DFT results

Task: estimate the GGA-PBEsol result for polar orthorhombic (Pca21) Hf0.5Zr0.5O2 with Sc on 6.25% of the cation sites and compensating vacancies on 1.56% of the O sites ((111) film at +3% biaxial strain, one quasi-random Hf15Zr15Sc2O63 cell, uniform polarization reversal with oxygen crossing the cation planes, through Pbcm) (remark: the same calculation in r2SCAN+rVV10 missed its lab check; real films switch at far lower fields).
Answer: intrinsic coercive field from the path's steepest slope (forward) 17.4 MV/cm and intrinsic coercive field from the path's steepest slope (backward) 18.0 MV/cm

Q: What does RPBE give for 2 atomic planes of hcp Ru(0001) sandwiched between two fcc Cu(111) electrodes (listed from the bottom up, matched at 13:12:13 surface cells, strained by up to 1.8%, each crystal's close-packed rows turned from the last one's by 16° then 16°, the two leads aligned) (remark: the same calculation in r2SCAN missed its lab check; an idealized interface)?
A: The work of adhesion (between the Ru and the upper Cu) is 2.56 J/m².

Task: estimate the r²SCAN result for a pair made of an interstitial H atom and Ti on the Si site in β-Si$_3$N$_4$ (charge 0, Cs symmetry, local vibrational mode: the highest of 3, mainly a stretch of N-H).
Answer: harmonic wavenumber 3307 cm-1, harmonic wavenumber (D in place of the defect's H) 2412 cm-1 and harmonic wavenumber (¹⁵N in place of ¹⁴N at an N 1.03 Å from the defect's H) 3300 cm-1

Task: estimate the ωB97M-V/SMD//B3LYP-D4 result for the cleavage of the Al–Sb bond by HF in water for the Al(OH)$_2$(H$_2$O)-SbH$_2$ cluster model of AlSb (3 further explicit waters, etchant at 1 mol/L, a path on which the metal first binds the new group) (remark: this method missed its lab check; includes the metal's uptake of water; the metal may hold too few waters).
Answer: Gibbs energy of the product complex relative to the separated reactants (25 °C) -116.4 kJ/mol

Task: estimate the r²SCAN with spin–orbit coupling + Boltzmann transport with a constant mean free path result for tetragonal BaNi$_2$As$_2$ (r2SCAN structure) (remark: the same calculation in r2SCAN missed its lab check; so anisotropic that a polycrystal's value can lie far from the mean).
Answer: apparent carrier density from the size of the mean Hall coefficient at 295 K 13.3 ×10²² cm⁻³ and Hall mobility at 295 K per nm of mean free path 0.401 cm²/(V s)

Q: What does r²SCAN+rVV10 give for the band of the antisymmetric deformation of CH3 bonded to N (4 modes per cell) at the reacting site after the step O-H* + SiMe2(NMe2)2 → O-SiMe2(NMe2)* + HNMe2 on α-cristobalite SiO2(101) with 4.9 single silanols per nm² (1.6 nm² cell) (remark: such values missed their lab check in r2SCAN+rVV10; the product may have lower forms)?
A: The harmonic wavenumber of the band's lowest mode is 1480 cm-1 and the harmonic wavenumber of the band's highest mode is 1509 cm-1.

Task: estimate the rev-vdW-DF2 result for CH$_2$OH on N/Ti-terminated TiN(100) (remark: this method missed its lab check).
Answer: formation energy (against CH4(g), H2O(g) and H2(g)) 1.20 eV

Q: What does LAK on r²SCAN geometries give for a Zn atom (bonded to 4 O; 2.75 Å from the defect) at interstitial H (charge -1; as H on metal; nearest metals Zn at 1.6 Å, Zn at 2.7 Å, Zn at 2.8 Å, Zn at 3.0 Å and Zn at 3.2 Å) in amorphous Ga-Zn oxide (Ga:Zn = 1:5) (remark: such values missed their lab check; a learned potential made the glass; usually not the lowest form at this charge; includes a lasting rearrangement of the glass)?
A: The quadrupole coupling C_Q of ⁶⁷Zn is -32.8 MHz.